Calculated properties

Compound & Symmetry & Case & Functional & Remark & Result \\
\hline
GePbN2O & Cm & - & PBEsol+D3(BJ) & doubtful: it relaxed to a cell whose proportions differ from the given one's by over 8% & CBM effective mass 0.16 mₑ \\
Mo4S4SeTe3 & Pm & neutral tellurium monovacancy (V_{Te}) (site 3 of 3), 24 atoms per supercell, pure elements as reference & PBE+D3(BJ) & - & formation enthalpy 2.36 eV \\
SnSSe & - & freestanding sheet, in-plane strain εxx = εyy = +2.4% & HSE06 hybrid DFT & doubtful & E_vac − E_CBM 4.97 eV \\
RhPd & R-3m & (10-11) facet, 7.0 Å slab & PET-OMat-S (machine-learned potential) & - & surface formation energy 1.76 J/m² \\
MgZnO2 & P3m1 & (11-20) surface, 9.9 Å film & HSE06@PBE & - & E_vac − E_CBM 3.46 eV \\
HfZr2N4 & Imma & - & revPBE & - & volume per atom 13.8 Å³/atom \\
SnPbSi2Ge4 & Pm & - & r2SCAN meta-GGA & - & volume per atom 25.5 Å³/atom \\
dhcp lanthanum metal & - & (0001) facet, 6.1 Å slab & WC & - & density of states within about 0.2 eV of the Fermi energy 1.702 states/eV per atom \\
Ge4SSe3 & - & freestanding sheet & DFT (PBEsol) & - & ionization potential 4.33 eV \\
BaCu2PAs & I4mm & - & r2SCAN meta-GGA & - & density of states within about 0.2 eV of the Fermi energy 0.453 states/eV per atom \\
AuCrO2 & R-3m & (11-20) surface, 7.6 Å film & DFT (PBE) & - & net magnetization 0.75 Bohr magnetons per atom \\
NiHg2CdPb2 & R-3m & (11-20) surface, 4.6 Å film & DFT (PBE) & - & density of states within about 0.2 eV of the Fermi energy 0.494 states/eV per atom \\
Ru2CoNiAl4 & R-3m & neutral Co-on-Ru antisite, 32-atom cell, from the pure elements & PET-OMat-S (machine-learned potential) & - & formation enthalpy 0.30 eV \\
InGa5P6 & P3m1 & Al substituting for Ga (site 3 of 5), 1 in 15 & DFT (PBEsol) & - & substitution energy -0.36 eV \\
ThCu2 & P6/mmm & - & r2SCAN meta-GGA & - & heat of formation -0.19 eV/atom \\
L21 LaCu2In & - & (110) facet, 4.8 Å slab & r2SCAN meta-GGA & - & density of states within about 0.2 eV of the Fermi energy 0.563 states/eV per atom \\
GeSiCSn & P3m1 & neutral Si interstitial, 36-atom cell & DFT (PBEsol) & - & maximum atomic displacement in the host lattice 0.298 Å \\
Ga2AlPAs2 & I-4m2 & (100) facet, 5.9 Å slab & HSE06@PBE & - & calculated minimum direct energy gap 1.327 eV \\
Pd2Ni3 & C2/m & - & DFT (PBE) & - & unit-cell edge length a 8.763 Å; lattice parameter b 2.672 Å; cell length c 6.446 Å; ρ_calc 10.09 g cm⁻³; average nearest-neighbor distance 2.545 Å; angle between the a and c axes of the conventional cell 121.9 degrees \\
1T-TiSe2 & P-3m1 & sheet, 4 layers & PBE+D3(BJ) & - & cleaving energy 0.62 J/m² \\
aluminium oxide & R3m & (11-20) facet, 9.1 Å slab & r2SCAN meta-GGA & - & ionization potential 6.96 eV \\
Mn2NiPd3Ge3 & Amm2 & - & r2SCAN meta-GGA & doubtful: it includes the strain energy of another functional's geometry & heat of formation -0.34 eV/atom \\
Ti2Pt2GeSi & R3m & substitutional vanadium impurity at the titanium site (10-fold site), biaxially strained by -0.8% in the (0001) plane ({111} in cubic notation), substituted fraction 1/8 & DFT (PBE) & - & calculated widest DOS gap near the Fermi level EF 0.529 eV; calculated E_LUMO − E_HOMO 0.000 eV \\
B3 beryllium selenide & - & substitutional tellurium impurity at the selenium site (Te_{Se}), 1 in every 27 substituted & optB86b-vdW & doubtful: it includes the strain energy of another functional's geometry & substitution energy 1.22 eV \\